Simulation summary

We ran HSE06-D3//r2SCAN+rVV10 on AlHMe2 adsorbed on hydroxylated anatase TiO2(001), with 4.7 terminal OH per nm² (coverage 0.78 per nm², intact) (remark: not checked against measurements; the real surface's reconstruction is left out; counts from the monomer, though the vapour can be largely dimers; at best metastable, as a reacted form is lower in r2SCAN+rVV10) and found that its adsorption energy E_ads (negative = exothermic) is -1.77 eV.
When the reaction O-H* + Ru(chd)(CO)3 → O-Ru(CO)3(chd·H)* (Ru(chd)(CO)3 = tricarbonyl(1,3-cyclohexadiene)ruthenium) at a full inhibitor layer of (dimethylamino)trimethylsilane (bound by SiMe3(NMe2) + H* → SiC3H9* + C2H7N; 2.8 per nm²) on amorphous SiO2 with 4.1×10¹⁴ OH/cm² (1.45 nm² supercell, gas pressure 10 Pa) is calculated with transition-state theory on HSE06-D3(BJ)//r2SCAN+rVV10 (remark: not checked against measurements; from a constrained structure, not a true saddle; one patch of a glass that a learned potential made; the slab has a lower form; with estimated vibrations), the decadic logarithm of the rate coefficient in s⁻¹ for reaction out of the adsorbed state at 250 °C is -34.0.
When the vapor-phase conversion of TiCl4 and SiH2I2 into TiCl3I and SiH2ClI by exchange of ligands is calculated with PBE0-D3(BJ)//ωB97X-D3(BJ) (remark: not checked against measurements), the ΔH‡(298 K) relative to separated reactants on the singlet surface is 88.5 kJ/mol.
We ran RPBE//rev-vdW-DF2 on CF3C(O)CCOH on Ir(211) (remark: the same calculation in rev-vdW-DF2 missed its lab check) and found that its E_ads (negative if bound) is -2.69 eV and its E_form using H2O, CH4, HF and H2 gases as references is 8.34 eV.
When gaseous Ir(OAc)2 (name: bis(acetato)iridium) is calculated with PBE0-D3(BJ)//ωB97X-D3(BJ) (remark: not checked against measurements), the vertical ionization energy is 8.02 eV, the adiabatic ionization energy is 7.85 eV, the vertical electron affinity (VEA) is 1.00 eV, the adiabatic electron affinity is 1.11 eV and the vertical detachment energy of the anion is 1.29 eV.
When the gas-phase reaction Hf(NEt2)4 → HfH(NEt2)3 + EtN=CHMe is calculated with transition-state theory on PBE0-D3(BJ) (remark: not checked against measurements; the saddle lies below the separated products), the log10 of the high-pressure-limit rate constant in s⁻¹ at 200 °C is -6.4, the log10 of the high-pressure-limit rate constant in s⁻¹ at 300 °C is -3.0 and the log10 of the high-pressure-limit rate constant in s⁻¹ at 400 °C is -0.6.
When Zn-Ti co-doped wurtzite AlN with 16.7% Zn and 16.7% Ti on the cation sites ((0001) film, -1% epitaxial strain, one Al32Zn8Ti8N48 SQS supercell) is calculated with r2SCAN+rVV10, the ECN(N) is 3.9 and the average bond length of N is 1.903 angstrom.
We ran ωB97X-D3(BJ) on gaseous VO2⁺ (singlet, cation of: vanadium dioxide) and found that its harmonic wavenumber of normal mode 1 of 3 in order of increasing frequency is 467 cm⁻¹, its harmonic wavenumber of normal mode 2 of 3 in order of increasing frequency is 1161 cm⁻¹ and its harmonic wavenumber of normal mode 3 of 3 in order of increasing frequency is 1211 cm⁻¹.
We ran HSE06 on wurtzite AlN with 16.7% Cr on the cation sublattice (fully relaxed, single Al40Cr8N48 SQS, single domain) (remark: not checked against measurements) and found that its e33 is 2.13 C m⁻², its e31 is -0.61 C m⁻², its e15 is -0.11 C m⁻² and its substrate-clamped piezoelectric coefficient (e31,f) is -1.63 C m⁻².
We ran HSE06-D3(BJ)//r2SCAN+rVV10 on the reaction O-H* + Ru(EtCp)2 → O-Ru(EtCp)* + EtCpH (Ru(EtCp)2 = bis(ethylcyclopentadienyl)ruthenium) on a-Si2N2O surface with 1.7 NH2 nm⁻², 3.4 OH nm⁻² and 3.4 NH nm⁻² (1.18 nm² supercell) (remark: not checked against measurements; its edge-sharing tetrahedra may be unusually reactive; one patch of a glass that a learned potential made; the slab has a lower form) and found that its adsorbed-product state energy with respect to the isolated reactants is 0.58 eV, its overall energy change of reaction from isolated reactants to isolated products is 2.13 eV, its E(separated products) − E(separated reactants), with the surface annealed is 2.05 eV and its E_des of the gaseous product is 1.55 eV.
When gas-phase fragmentation of the RuOI⁻ anion to RuI⁻ and atomic oxygen is calculated with ωB97M-V//ωB97X-D3(BJ) (remark: not checked against measurements), the reaction energy for dissociation at 0 K is 5.59 eV.
When a-In-Ga-O (In:Ga = 2:1) containing an H_i defect (mean of 4 sites, metal coordination of the hydroxyl O: 2 In + 1 Ga) is calculated with HSE06 (remark: a learned potential made the glass; not checked against measurements), the lowest single-step proton hopping barrier between O atoms, charge state +1 is 0.76 eV.
When the polar o-phase of ZrO2 (Pca2_1) with Si substituting 6.25% of the cations and 1.56% of the O sites left vacant without charge compensation (no applied stress, one quasirandom Zr30Si2O63 supercell, single-domain homogeneous reversal, Pbcm-mediated, O crossing from one side of the cation planes to the other) is calculated with HSE06 on r2SCAN+rVV10 geometries, the calculated bandgap energy (at the transition state) is 1.9 eV.
When the band of the Ge-H stretch of GeH bonded to three Si (one mode per cell) at the reacting site after the step AsH3(g) → AsH2* + H* (at neighbouring atoms of two dimers in one row (bare Ge and bare Ge)) on clean Si(001)-2×1 (2.4 nm² cell) is calculated with rev-vdW-DF2 (remark: the product may have lower forms), the harmonic vibrational wavenumber ν̃ is 1996 cm⁻¹.
When the self-trapped-hole peroxide state (q = +2) in a-In-Ga-Zn-O with In:Ga:Zn = 1:1:2 (residing within a few Å of an O atom with states at the top of the valence band, original first shell: Zn at 1.88, 1.90 and 1.91 Å) is calculated with HSE06 (remark: a learned potential made the glass; not checked against measurements, and a related check on crystals missed; one site in one model; includes a lasting rearrangement of the glass), the transition level (2+/0) below E_c is 1.83 eV and the transition level (2+/0) above E_v is 0.64 eV.
When the etch reaction ZnO(s) + 2 Hacnac(g) → Zn(acnac)2(g) + H2O(g) (acnac = 4-iminopent-2-en-2-olate) of bulk ZnO (P63mc) is calculated with ωB97M-V//r2SCAN+rVV10 (remark: only r2SCAN+rVV10 has a lab check's verdict), the total reaction energy per atom removed is 0.42 eV.
We ran scalar-relativistic MP2 on an isolated pair of neutral Nb and Xe atoms (lowest electronic state found, head-on collision, by centre-of-mass energy) (remark: not checked against measurements) and found that its turning-point distance for a collision energy of 1 eV is 2.366 angstrom, its turning-point distance for a collision energy of 3 eV is 2.152 angstrom, its turning-point distance for a collision energy of 10 eV is 1.874 angstrom, its turning-point distance for a collision energy of 30 eV is 1.590 angstrom, its turning-point distance for a collision energy of 100 eV is 1.268 angstrom and its turning-point distance for a collision energy of 300 eV is 0.979 angstrom.
We ran optB88-vdW//r2SCAN+rVV10 on the reaction [C6H6N]* + MoCl5 → Cl* + [C6H6N]MoCl4 at a full inhibitor layer of aniline (bound by aniline + OH* → C6H6N* + H2O; 4.2 per nm²) on Cu2O(100) with 5.6 bridging OH per nm² (a model of copper's native oxide) (1.43 nm² cell) (remark: not checked against measurements; a surface atom is drawn up, over an unknown barrier; from a constrained structure, not a true saddle; its electronic state is in doubt) and found that its transition-state level, with the zero of energy at the separated reactants is 1.37 eV.
We ran ωB97M-V//ωB97X-D3(BJ) on the gas-phase dissociation SnCl2(NMe2)2⁺ → SnCl2(NMe2)⁺ + NMe2 (remark: not checked against measurements) and found that its reaction energy for dissociation at 0 K is 2.31 eV.
We ran optB88-vdW//rev-vdW-DF2 on SiH2I2 adsorbed on Si-terminated CoSi2(111) precovered with 4.0 (Cp) per nm² (surface cell area 1.49 nm²) (remark: the same calculation in rev-vdW-DF2 missed its lab check on clean surfaces) and found that its E_ads (negative if bound) is -0.73 eV.
When regular network Si-O bond near the interface of a-SiO2 with an a-La2O3 overlayer (2.7 Å into the amorphous SiO2 from interface 1, total charge 0, reaction: Si-O + a free H atom → Si• + H-O) is calculated with r2SCAN (remark: one path at one site in one model; an end point may not be fully relaxed; may include a change elsewhere in the stack; more than one step, with one saddle converged; not checked against measurements), the energy of the transition state relative to the neutral site alone and a free H atom is 0.21 eV.
We ran r2SCAN on an interstitial ruthenium atom in wurtzite aluminum nitride (P63mc, No. 186) (at the energy minimum of the migration path) (remark: a rival form or path lies close; not checked against measurements) and found that its lowest eigenvalue of the elastic dipole tensor in charge state +2, with the Fermi level at the VBM (positive for lattice expansion) is 12.6 eV, its middle eigenvalue of the elastic dipole tensor, charge state +2, E_F at the valence band maximum (positive for lattice expansion) is 12.6 eV and its largest eigenvalue of the defect force-dipole tensor at charge +2, with the Fermi level at the valence band edge (positive when the defect expands the lattice) is 20.3 eV.
When gaseous Co(CO)2(NO)(N2) (name: dicarbonyl(dinitrogen)(nitrosyl)cobalt) is calculated with ωB97M-V//ωB97X-D3(BJ) (remark: not checked against measurements; spin-contaminated), the adiabatic ionization energy is 7.28 eV, the vertical electron affinity (VEA) is 0.37 eV, the electron affinity (adiabatic, anion in loosely held pieces) is 1.17 eV and the VDE (fragmented anion, loosely held together) is 2.01 eV.
When the reaction Ru(chd)(CO)2* → Ru(chd)(CO)* + CO* on Ru(10-15) (chd: 1,3-cyclohexadiene) is calculated with RPBE//rev-vdW-DF2 (remark: this method puts whole depositions too far uphill), the ΔE of reaction with adsorbates at infinite separation is 0.00 eV.